DFT results

formula  symmetry  case  method  remark  surface energy γ [J m-2]
strontium zirconium titanium oxide (Sr5ZrTi4O15)  R-3m  (01-12) surface  r²SCAN+rVV10  -  1.38
cesium lutetium iodide (Cs3LuI6)  C2  (111) surface  r²SCAN+rVV10  perhaps lowered by a distortion  0.19